Calculated properties

r2SCAN run on CaLa₂O₄ [No. 122] finished: V/N = 14.8 Å³ per atom
r2SCAN+U run on Cs₃CuO₃ [No. 61] finished: V/N = 22.6 Å³ per atom
r2SCAN run on ScZrPd₆ [No. 225] finished: V/N = 15.8 Å³ per atom
r2SCAN+rVV10 run on KInThCl₆ [No. 190] finished: V/N = 26.1 Å³ per atom
r2SCAN run on Ba₄CaTiNb₂O₁₂ [No. 8] finished: V/N = 14.3 Å³ per atom
r2SCAN run on Mg₆MnS₈ [No. 225] finished: V/N = 18.3 Å³ per atom
r2SCAN+U run on Ba₄SrZnW₂O₁₂ [No. 148] finished: V/N = 14.8 Å³ per atom
r2SCAN+rVV10 run on W₄B₄Se₁₁S [No. 164] finished: V/N = 18.6 Å³ per atom
r2SCAN run on Pr₃HfAs₂F₇ [No. 164] finished: V/N = 16.0 Å³ per atom
r2SCAN run on Ta₂V₄O₉ [No. 165] finished: V/N = 10.9 Å³ per atom
optB86b-vdW run on Pd2Pt [P-3m1] finished: V/N = 15.0 Å³ per atom
r2SCAN run on LiAg₂Sb [No. 63] finished: V/N = 18.5 Å³ per atom
r2SCAN+D4 run on As₂Te₂Se [No. 12] finished: V/N = 28.1 Å³ per atom
r2SCAN run on Sr3LaTi4N8 [P21/m] finished: V/N = 14.3 Å³ per atom
r2SCAN run on GaWN₃ [No. 9] finished: V/N = 16.6 Å³ per atom
r2SCAN run on Ba₄Ga₁₀Sn₁₃ [No. 217] finished: V/N = 28.6 Å³ per atom